First-principles data

## ordered Mg0.5Zn0.5Te (P-4m2), substitutional gold impurity at the magnesium site
the study of a defect (r²SCAN+rVV10, against HSE06's band edges, with one trapped carrier's self-interaction removed) results
defect formation energy at mid-gap under the most favorable growth conditions: 0.46 eV

## monoclinic Sc2O3, substitutional nickel impurity at the scandium site
the study of a defect (r²SCAN, against HSE06's band edges) results
defect formation energy at mid-gap under the most favorable growth conditions: 0.00 eV

## monoclinic HfO2, gold in an interstitial position
the study of a defect (r²SCAN, against HSE06's band edges) results
defect formation energy at mid-gap under the most favorable growth conditions: 5.86 eV
formation energy of interstitial Au at mid-gap, referenced to elemental Au: 5.86 eV

## YAl2N3 (Cmc21), interstitial Na
the study of a defect (r²SCAN, against HSE06's band edges) results
defect formation energy at mid-gap under the most favorable growth conditions: 2.57 eV
formation energy of the interstitial with the Fermi level at midgap, referenced to the pure element: 2.57 eV

## AlSiCN (P3m1), neon in an interstitial position
the study of a defect (r²SCAN, against HSE06's band edges) results
defect formation energy at mid-gap under the most favorable growth conditions: 5.07 eV
formation energy of the interstitial with the Fermi level at midgap, referenced to the pure element: 5.07 eV

## monoclinic Y2MoO6, hydrogen in an interstitial position
the study of a defect (r²SCAN, against HSE06's band edges, with one trapped carrier's self-interaction removed) results
defect formation energy at mid-gap under the most favorable growth conditions: 0.09 eV

## Cu2ZnSnTe2Se2 (C2), sulfur in an interstitial position
the study of a defect (r²SCAN+rVV10, against HSE06's band edges) results
defect formation energy at mid-gap under the most favorable growth conditions: 1.76 eV
formation energy of the interstitial with the Fermi level at midgap, referenced to the pure element: 1.10 eV

## SrCaMgP2 (Cmc21), aluminum in an interstitial position
the study of a defect (r²SCAN+rVV10, against HSE06's band edges) results
defect formation energy at mid-gap under the most favorable growth conditions: 1.81 eV
formation energy of the interstitial with the Fermi level at midgap, referenced to the pure element: 1.74 eV

## AuO (C2/m), cadmium in an interstitial position
the study of a defect (r²SCAN+rVV10, against HSE06's band edges) results
defect formation energy at mid-gap under the most favorable growth conditions: 3.28 eV
formation energy of the interstitial with the Fermi level at midgap, referenced to the pure element: 0.02 eV

## hexagonal CdTe, substitutional lead impurity at the tellurium site
the study of a defect (r²SCAN+rVV10, against HSE06's band edges) results
defect formation energy at mid-gap under the most favorable growth conditions: 2.07 eV

## α-CuInSe2, lithium in an interstitial position
the study of a defect (r²SCAN, against HSE06's band edges) results
defect formation energy at mid-gap under the most favorable growth conditions: 0.82 eV
formation energy of the interstitial with the Fermi level at midgap, referenced to the pure element: -1.15 eV

## Ca4Ta2O9 (P-3c1), lithium in an interstitial position
the study of a defect (r²SCAN, against HSE06's band edges) results
defect formation energy at mid-gap under the most favorable growth conditions: -0.15 eV
formation energy of the interstitial with the Fermi level at midgap, referenced to the pure element: -0.94 eV